First-principles data

With DD-RSH-CAM, we obtain for cadmium at the aluminum position in cubic AlHfLiPt (F4̄3m) (1 out of 8) a theoretical widest gap near the Fermi level of 1.292 eV, a theoretical gap between filled and empty levels of 0.000 eV and a largest spin moment on one atom of 0.094 μB.